Mn₃N (P6₃22, hexagonal), (112̄2) surface plane by r2SCAN+rVV10 -> work function 3.76 eV